Simulation summary

## monoclinic SrCuTe2O6 (space group #15)
r²SCAN+U results
crystal density: 5.03 g/cm^3
formation energy with respect to competing phases: 50 meV per atom

## tetragonal BeNi6Si (space group #123)
r2SCAN meta-GGA results
largest site-resolved magnetic moment: 0.37 μB
μ_0M_s: 0.27 T
unsigned degree of spin polarisation at EF: 54 %
energetic preference for ferromagnetism over the lowest-lying alternative ordering: 27 meV per magnetic atom

## tetragonal La4TlSe3 (space group #139)
GGA-PBEsol results
enthalpy of formation: -1.60 eV atom⁻¹

## (110)-oriented tetragonal Ti2ZrHfSb2 surface (space group #107)
r2SCAN meta-GGA results
WF: 3.21 eV

## tetragonal PdZr2Sb3 (space group #115)
r²SCAN+rVV10 results
G-modulus: 40 GPa
Young's modulus: 107 GPa

## trigonal NiTlNaF6 (space group #163)
r²SCAN+U results
remark: the magnetic order is undecided
largest site-resolved magnetic moment: 1.75 μB
μ_0M_s: 0.19 T
energetic preference for ferromagnetism over the lowest-lying alternative ordering: 0.0 meV per magnetic atom

## Hf2ON (space group P-3m1), element: N, hole: whole
r2SCAN meta-GGA results
E(first peak) − E(first inflection): 4.0 eV

## monoclinic CsAgSe2O8 (space group #12)
phonons at Γ and the response to a field (r²SCAN) results
low-frequency dielectric constant used as input to AMSET: 7.5
effective polar-optical-phonon (POP) energy: 22 meV

## (211)-oriented monoclinic Pb2B2O5 surface (space group #14)
r²SCAN+rVV10 results
remark: perhaps lowered by a distortion
surface energy γ: 0.44 J/m^2

## Rb2KFeF6 (space group Fm-3m)
r²SCAN+U results
lowest q = 0 optical vibrational frequency among the two magnetically ordered states: -56 cm^-1

## (0001)-oriented rhombohedral GaYO3 surface (space group #148)
r2SCAN meta-GGA results
surface energy γ: 1.13 J/m^2

## cubic In4Ni4Sr3 (space group #217)
r²SCAN, for the best-conducting or the mean polarisation results
remark: above a zero of ε1 at 0.26 eV that is too damped to count
lowest plasmon energy for the most conductive or the average polarisation: 11.40 eV